First-principles data

HSE06-D3(BJ)//r2SCAN+rVV10 with a ωB97M-V cluster correction run on 2×1-reconstructed Si₀.₅Ge₀.₅(100) surface, one H per dimer atom, etch step H(g) → H (on the site's own Si), with the surface's Ge-Si parted (the first reaction of H• near the Si-Ge dimer bond of (*Ge)2(*GeH)SiH), 1.22 nm² cell, Si site starting with one 1.49 Å bond to H and 2.38, 2.39 and 2.44 Å bonds to Ge (remark: not checked against measurements; one random arrangement of the alloy) finished: reaction energy ΔEr from the isolated reactants to the product = -1.23 eV
RPBE//rev-vdW-DF2 run on SiH₃SiH₂* dissociation into SiH₃* and SiH₂* on Mo(321) (remark: not checked against measurements; an adsorbate has partly split) finished: surface reaction energy ΔE, each adsorbate in its own cell = -1.10 eV
r2SCAN+rVV10//rev-vdW-DF2 run on reaction Ta(N(CH3)2)2* → Ta(CH3NCH2)(N(CH3)2)* + H* on Al-terminated Al3Ta(110) (remark: this method puts whole depositions too far uphill) finished: surface reaction energy ΔE, each adsorbate in its own cell = -0.01 eV
rev-vdW-DF2 run on surface decomposition of CH₃NCH* to CH₃NC* + H* on the Al termination of RuAl(100) (remark: not checked against measurements) finished: surface reaction energy ΔE, each adsorbate in its own cell = 0.71 eV
RPBE//rev-vdW-DF2 run on surface decomposition of SiHCl* to SiH* + Cl* on the Si termination of Mo₅Si₃(110) (remark: not checked against measurements) finished: surface reaction energy ΔE, each adsorbate in its own cell = -0.18 eV
RPBE//r2SCAN+rVV10 run on clean (111) surface of Ir, reaction SiH3* → SiH2* + H* (further dissociation; following SiH4 → SiH3* + H*; the grafted Si is bonded to three Ir of the surface), 1.02 nm² simulation cell (remark: not checked against measurements; a ligand had already left the adsorbed group, unlike in the equation; the starting fragment isn't quite the equation's) finished: net energy change on reaction, ΔE = -0.51 eV, reaction energy to the product, at the best site found = -0.57 eV
RPBE//rev-vdW-DF2 run on reaction C₂H₅* + O* → C₂H₄* + OH* on the Rh(211) surface (remark: not checked against measurements) finished: surface reaction energy ΔE, each adsorbate in its own cell = -0.43 eV
optB88-vdW//rev-vdW-DF2 run on surface decomposition of SiH₂Cl* to SiHCl* + H* on the Si termination of CoSi₂(111) (remark: not checked against measurements) finished: surface reaction energy ΔE, each adsorbate in its own cell = -0.22 eV
rev-vdW-DF2//r2SCAN+rVV10 run on Ru(0001) (clean surface), reaction [C6H6N]* + Ru(dmbd)(CO)3 → [C6H6N]Ru(dmbd)(CO)2* + CO (Ru(dmbd)(CO)3 = tricarbonyl(2,3-dimethylbutadiene)ruthenium) at a full inhibitor layer of aniline (bound by aniline → C6H6N* + ½ H2; 1.9 per nm²), 1.57 nm² periodic slab model (remark: not checked against measurements) finished: reaction energy from the separated reactants to the adsorbed products = -1.62 eV, reaction energy from the separated reactants to the separated products = 0.42 eV
optB88-vdW//rev-vdW-DF2 run on dissociation of adsorbed Ti(NH₂)I₄ into adsorbed Ti(NH)I₄ and H on the N/Ti-terminated TiN(100) surface (remark: this method puts whole depositions too far uphill) finished: surface reaction energy ΔE, each adsorbate in its own cell = 0.64 eV
rev-vdW-DF2 run on the reaction AlHF2* → AlF2* + H* on Al/Ir-terminated IrAl(110) (remark: this method puts whole depositions too far uphill; a bond is so stretched that an adsorbate may be little more than its pieces) finished: surface reaction energy ΔE, each adsorbate in its own cell = 0.03 eV
optB88-vdW//r2SCAN+rVV10 run on W(110) (clean surface), reaction [C3H7O]* + HfCl4 → Cl* + [C3H7O]HfCl3 at a full inhibitor layer of isopropanol (bound by iPrOH → C3H7O* + ½ H2; 4.0 per nm²), 1.48 nm² periodic slab model (remark: not checked against measurements; the separated products may be too high) finished: reaction energy from the separated reactants to the separated products = -0.19 eV
RPBE//rev-vdW-DF2 run on reaction of adsorbed AlH(CH₃)₂F with adsorbed TiF₃ to give adsorbed Ti(CH₃)F₃ and adsorbed AlH(CH₃)F on Al-terminated γ-TiAl(110) (remark: this method puts whole depositions too far uphill; may include the slab's own magnetism) finished: surface reaction energy ΔE, each adsorbate in its own cell = -0.29 eV
RPBE//r2SCAN+rVV10 run on Si(111), with one H on each top Si atom, etch step F2(g) → F (on a further H) + F (on a further Si), with the surface's Si-H parted, which frees HF (the first reaction of F2 near the Si-Si back bond of (*Si)SiF3; once the site has reacted with 2 HF), 1.15 nm² cell (remark: not checked against measurements) finished: reaction energy ΔEr from the isolated reactants to the product = -6.30 eV
optB88-vdW//rev-vdW-DF2 run on reaction Ta((CH3)3CNH)(NH2)* + H* → Ta(NH2)* + (CH3)3CNH2* on N-terminated ε-TaN(10-11) (remark: this method puts whole depositions too far uphill) finished: surface reaction energy ΔE, each adsorbate in its own cell = 1.18 eV
optB88-vdW//rev-vdW-DF2 run on the reaction CH3C(CH)CH2* → CH3CCH* + CH2* on Cu(111) (remark: not checked against measurements) finished: surface reaction energy ΔE, each adsorbate in its own cell = 1.10 eV